Calculated properties

Crystal; Symmetry; System; Method; Remark; Result; measured
Hf10ZnCd; I4/mmm; -; r2SCAN+SOC; -; density of states within about 0.4 eV of the Fermi level 1.024 states/eV per atom; -
Pd7PtB4; Cm; -; GGA-PBEsol; -; "density of states within about 0.4 eV of the Fermi level 0.269 states/eV per atom; shear modulus (Hill average) 48.77 GPa; Young's modulus (Hill average) 135.6 GPa; highest zone-centre vibration of the computed cell 680.8 cm⁻¹; energy of mixing from Pd2B and Pt2B in the Pnnm structure -9.933 meV/atom; Poisson's ratio (Hill average) 0.390"; -
TiTaNbC3; P4mm; fixed VTaNbC3 cell; HSE; -; density of states within about 0.4 eV of the Fermi level 0.240 states/eV per atom; -
La2Au2Zn4InGa; C222; -; HSE; -; density of states within about 0.4 eV of the Fermi level 0.521 states/eV per atom; -
NbAg2Au2; Cm; -; WC; -; density of states within about 0.4 eV of the Fermi level 0.769 states/eV per atom; -
NiPd2Sn; P4/mmm; -; LDA; -; "density of states within about 0.4 eV of the Fermi level 0.616 states/eV per atom; energy of mixing from Pd3Sn and Ni3Sn in the Pm-3m structure 38.19 meV/atom"; -
Y2Rh2PbSi; Imma; -; LDA; -; density of states within about 0.4 eV of the Fermi level 0.691 states/eV per atom; -
Rh3Pt6Zn2Cd; C2/m; -; vdW-DF2; -; "density of states within about 0.4 eV of the Fermi level 0.974 states/eV per atom; energy of mixing from RhPt2Zn and RhPt2Cd in the Cmmm structure 4.222 meV/atom"; -
Ti6TeSe3; Amm2; -; rVV10; -; "density of states within about 0.4 eV of the Fermi level 0.733 states/eV per atom; shear modulus (Hill average) 33.03 GPa; Young's modulus (Hill average) 82.09 GPa; highest zone-centre vibration of the computed cell 313.8 cm⁻¹; energy of mixing from Ti3Te2 and Ti3Se2 in the I4/mmm structure 4.719 meV/atom; Poisson's ratio (Hill average) 0.242"; -
BaCaAgAuBi2; C2/m; -; HSE; -; density of states within about 0.4 eV of the Fermi level 0.051 states/eV per atom; -
Pt3S2SeOTe2; Cm; -; optB86b-vdW; -; density of states within about 0.4 eV of the Fermi level 0.230 states/eV per atom; -
Sn3Hg2PbS6; P-31m; -; LDA (VWN); -; density of states within about 0.4 eV of the Fermi level 0.270 states/eV per atom; -
In7N3Sb4; R3; -; HSE; -; density of states within about 0.4 eV of the Fermi level 0.198 states/eV per atom; -
Cu4Ni2Sn3Sb3; R32; -; optB88-vdW; -; density of states within about 0.4 eV of the Fermi level 0.409 states/eV per atom; -
Fe2MnCo5Al4; I4/mmm; -; GGA-PBEsol; -; "density of states within about 0.4 eV of the Fermi level 0.656 states/eV per atom; spin polarisation near the Fermi level -36.77 %; shear modulus (Hill average) 92.16 GPa; Young's modulus (Hill average) 237.4 GPa; highest zone-centre vibration of the computed cell 390.2 cm⁻¹; largest spin moment on one atom 2.783 μB"; -
MnP-type NiSi; Pnma; -; MS-B86bl; -; density of states within about 0.4 eV of the Fermi level 0.270 states/eV per atom; -
Hf3Cu2Ag; Cmm2; -; v2-sregTM; -; density of states within about 0.4 eV of the Fermi level 0.525 states/eV per atom; -
Pb3Si4Ge7; R3m; fixed Sn3Si4Ge7 cell; MS1; -; density of states within about 0.4 eV of the Fermi level 0.146 states/eV per atom; -
Mn3W3Si2; R32; -; GGA-PBEsol; -; "density of states within about 0.4 eV of the Fermi level 0.846 states/eV per atom; shear modulus (Hill average) 126.8 GPa; Young's modulus (Hill average) 331.4 GPa; highest zone-centre vibration of the computed cell 357.1 cm⁻¹; energy of mixing from Mn3Si and W3Si in the Pm-3n structure 6.586 meV/atom; Poisson's ratio (Hill average) 0.307"; -
TiV2Co6Sn3; Immm; -; r2SCAN+rVV10; -; "density of states within about 0.4 eV of the Fermi level 0.411 states/eV per atom; spin polarisation near the Fermi level 96.19 %; largest spin moment on one atom 1.226 μB"; -
Ag3AuSe2; R32; -; GGA-PBEsol; -; density of states within about 0.4 eV of the Fermi level 0.096 states/eV per atom; -
BaRh2GeAs; Fmm2; -; LDA; -; density of states within about 0.4 eV of the Fermi level 0.521 states/eV per atom; -
BaLuPd2P2; C2/m; -; HISS; -; density of states within about 0.4 eV of the Fermi level 0.191 states/eV per atom; -
NbNi4Ga; P-1; -; r2SCAN+rVV10; doubtful: the average over energy may be far from the value at the Fermi level itself, and can even change the other way; density of states within about 0.4 eV of the Fermi level 0.647 states/eV per atom; -
CoAgNi4Ga2; I4/mmm; -; GGA-PBEsol; -; "density of states within about 0.4 eV of the Fermi level 0.976 states/eV per atom; spin polarisation near the Fermi level -50.15 %; shear modulus (Hill average) 72.30 GPa; Young's modulus (Hill average) 192.1 GPa; highest zone-centre vibration of the computed cell 302.5 cm⁻¹; largest spin moment on one atom 1.396 μB"; -
tetragonal CoFe; -; -; LDA; -; "density of states within about 0.4 eV of the Fermi level 1.851 states/eV per atom; largest spin moment on one atom 1.985 μB"; Fe0.5Co0.5 (alloy): ordered moment 2.9 μB (for Fe, neutron diffraction)
Rh10SnPb; C2/m; under uniaxial strain of +2% in the [100] direction; OFR2; -; "density of states within about 0.4 eV of the Fermi level 1.240 states/eV per atom; energy relative to the unstrained cell 3.713 meV/atom; uniaxial stress, positive in tension 4.108 GPa"; -
TaV3WRu; Imm2; -; GGA-PBEsol; -; "density of states within about 0.4 eV of the Fermi level 0.692 states/eV per atom; shear modulus (Hill average) 95.68 GPa; Young's modulus (Hill average) 254.1 GPa; highest zone-centre vibration of the computed cell 313.8 cm⁻¹; energy of mixing from Ta4WRu and V4WRu in the P4/mmm structure 36.73 meV/atom; Poisson's ratio (Hill average) 0.328"; -
MgTa3B8; P6/mmm; -; GGA-PBEsol; -; "density of states within about 0.4 eV of the Fermi level 0.235 states/eV per atom; shear modulus (Hill average) 199.3 GPa; Young's modulus (Hill average) 471.7 GPa; elastic constant C11 603.9 GPa; elastic constant C12 77.38 GPa; elastic constant C13 124.2 GPa"; -
Rh2Al3; I4/mmm; -; LDA; -; density of states within about 0.4 eV of the Fermi level 0.470 states/eV per atom; -
TaPd2; C2/m; -; r²SCAN; -; density of states within about 0.4 eV of the Fermi level 0.560 states/eV per atom; -
LaLuNi6Cu4; P6/mmm; -; LDA; -; density of states within about 0.4 eV of the Fermi level 0.764 states/eV per atom; -